DFT (r2SCAN) predicts that Mg segregated at the Σ5 (310)[001] symmetric tilt grain boundary in fcc Al (replacing aluminum 2.4 Å from the grain-boundary plane, one solute atom for every 1.01 nm²) (remark: this method missed its lab check) has a ΔE_seg (bulk Al substitutional reference, negative = exothermic segregation) of -0.05 eV.